DFT results

Calculations on a substitutional vanadium impurity at the Al site in wurtzite AlN in P6₃mc, no. 186 (charge -1, spin 3/2, about C1 symmetry, nucleus: N with 3 Al at 1.83 to 1.85 Å and 1 V at 2.07 Å, 2.07 Å from the atom with the most spin) with r²SCAN on HSE06 geometries yield a ¹⁴N NQCC of 0.24 MHz and an atomic spin population (Voronoi partitioning) of 0.065 electrons.